Simulation summary

According to TM, Au3 Cu3 Pt2 [Pm] (Pm configuration, 33% heteroatomic pairs) (remark: doubtful: it includes the strain energy of another functional's geometry) has a total energy minus that of the P2/m configuration in which 67% of pairs are unlike of 45.53 meV per atom.